First-principles data

orthorhombic Rb3TaTe2S2 (space group #42) was studied in r2SCAN+rVV10, where its hole mass (along b) equals 0.62 m_e, its hole mass (along c) equals 1.0 m_e and its hole mass (along a) equals 16 m_e.

Within DFT-r2SCAN, orthorhombic Mg2NbN3 (space group #36) is found to have a hole mass (along c) of 0.92 m_e, a hole mass (along b) of 3.7 m_e and a hole mass (along a) of 4.9 m_e.

Within r2SCAN+rVV10, hexagonal TlLaSe2 (space group #194) is found to have a hole mass (in the ab plane) of 0.50 m_e and a hole mass (along c) of 0.29 m_e.

Within DFT-r2SCAN, CuPuSnS3 (space group P21/m) is found to have a hole mass (along a) of 2.2 m_e, a hole mass (along b) of 4.5 m_e and a hole mass (normal to the ab plane) of 10 m_e.

Within r2SCAN+rVV10, triclinic C15H14O2 (space group #2) is found to have a hole mass (at 2° from b) of 2.7 m_e and a hole mass (at 4° from c) of 22 m_e.

Within r2SCAN+rVV10, orthorhombic MgMoTeO6 (magnesium telluromolybdate) (space group #18) is found to have a hole mass (along c) of 3.0 m_e, a hole mass (along b) of 5.5 m_e and a hole mass (along a) of 7.0 m_e.

Within DFT-r2SCAN, monoclinic AgSeF5 (space group #9) is found to have a hole mass (at 6° from the normal to the ab plane) of 5.5 m_e and a hole mass (at 6° from a) of 15 m_e.

MgCl2·10H2O (space group C2/m) was studied in r2SCAN+rVV10, where its hole mass (along b) equals 2.1 m_e.

Within r2SCAN+rVV10, triclinic C34H28Cl4Cu2N2O8 (space group #2) is found to have a hole mass (along a) of 1.1 m_e.

Within DFT-r2SCAN, tetragonal Ba2ZnO2F2 (space group #139) is found to have a hole mass (in the ab plane) of 0.49 m_e.

Within r2SCAN+rVV10, RbNpI4 (space group P-1) is found to have a hole mass (at 13° from [110]) of 2.3 m_e and a hole mass (at 19° from [1−10]) of 4.2 m_e.

Within r2SCAN+rVV10, monoclinic C2H8NO2P (space group #14) is found to have a hole mass (at 2° from the normal to the bc plane) of 1.7 m_e, a hole mass (at 2° from c) of 2.6 m_e and a hole mass (along b) of 3.1 m_e.